Computed values

compound, case, functional, remark, result
bare m-HfO2(001) surface, "ordered monolayer of the thiol C6H6S (R-SH → RS* + H*, R = phenyl, H* on a surface anion), coverage 3.79 molecules nm⁻², 2 per surface cell", r2SCAN+rVV10 on rev-vdW-DF2 geometries, this kind of calculation missed its lab check; such changes were mostly too negative, Φ_coated − Φ_uncoated (step in E_vac at zero band bending) -1.28 eV
bare W(110), "ordered monolayer of the thiol C6H5F9S (R-SH → RS* + ½ H2, R = 1H,1H,2H,2H-perfluorohexyl), 2.83 molecules per nm², 1 per cell", optB88-vdW on rev-vdW-DF2 geometries, this kind of calculation missed its lab check; such changes were mostly too negative; noisy by about 0.05 eV, work function shift ΔΦ on coating -0.19 eV
clean α-Al2O3(0001) surface, "ordered monolayer of the thiol C11H24S (R-SH → RS* + H*, R = undecyl, H* on a surface anion), coverage 3.41 molecules nm⁻², 2 per surface cell", BEEF-vdW on rev-vdW-DF2 geometries, this kind of calculation missed its lab check; such changes were mostly too negative, Φ_coated − Φ_uncoated (step in E_vac at zero band bending) 1.02 eV
bare Cu(111) substrate, "ordered monolayer of the phosphonic acid C18H39O3P (R-PO(OH)2 → RPO3* + H2, R = octadecyl), coverage 5.21 molecules nm⁻², 2 per surface cell", rev-vdW-DF2, this kind of calculation missed its lab check; such changes were mostly too negative; includes a rearrangement of the surface, work function shift ΔΦ on coating -0.59 eV